Simulation summary

ωB97X-D3(BJ) predicts that gaseous TiCl3(OtBu)⁺ (doublet, cation of: (tert-butoxo)trichlorotitanium) (remark: the ion is at best metastable) has a length of the shortest bond between central Ti and ligand Cl of 2.129 Å, a longest Ti–Cl distance from the central atom to a ligand of 2.142 Å, a d(Ti–O) of 1.885 Å, a Cl-Ti-Cl bond angle (min.) of 111 °, a widest Cl–Ti–Cl angle of 112 ° and a narrowest Cl–Ti–O angle of 105 °. optB88-vdW on rev-vdW-DF2 geometries predicts that an ordered monolayer of the thiol C4H10S (R-SH → RS* + ½ H2, R = butyl) on bare Ni(111) (4.81 molecules per nm², 1 per cell) (remark: this kind of calculation missed its lab check; such changes were mostly too negative; noisy by about 0.05 eV) has a work function shift ΔΦ on coating of -1.62 eV. r2SCAN+rVV10 gives the reaction Mo(C6H6)(C6H6·H)* + H2 → MoH(C6H6)(C6H6·H)* + H* (with that H on an atom that held the fragment, and then MoC12H14 leaves to the gas) on amorphous SiO2 with 4.1 OH per nm², carrying the product of O-H* + Mo(C6H6)2 → O-Mo(C6H6)(C6H6·H)* (1.45 nm² of surface per supercell) (remark: not checked against measurements; a lower path may exist; one patch of a glass that a learned potential made; the precursor's own reaction is doubtful; the slab has a lower form) a barrier height measured from the adsorbed state of 0.69 eV and a transition-state level, with the zero of energy at the separated reactants of 0.59 eV. ωB97M-V//ωB97X-D3(BJ) predicts that the gas-phase dissociation Si(GeH3)(OMe)3⁺ → Si(OMe)3⁺ + GeH3 (remark: not checked against measurements) has a reaction energy for dissociation at 0 K of 0.78 eV.